We ran HSE06+D3 on molybdenum dioxide (space group P63/mmc) and found that its calculated direct band gap is 2.32 eV, its calculated band-gap energy (incl. SOC) is 1.18 eV and its crystal density is 6.53 g/cm³. Measurements on MoO2 (rutile-type) find a density of 6.47 g/cm³.

When Li2NdCuOSeS (space group Pmmn) is calculated with HSE06 (remark: 4f levels left out), the calculated direct band gap is 3.00 eV.